DFT results

When AlH(CH$_3$)I on η2-CuAl(001), Al/Cu termination, axes chosen so that b < c < a is calculated with rev-vdW-DF2, the shortest bond from adsorbate Al to surface Cu is 2.38 Å, the shortest bond from adsorbate Al to surface Al is 2.73 Å, the shortest bond from adsorbate H to surface Al is 1.75 Å, the shortest bond from adsorbate I to surface Al is 2.81 Å, the Al-C bond length within the adsorbate is 1.96 Å and the C-H bond length within the adsorbate is 1.10 Å.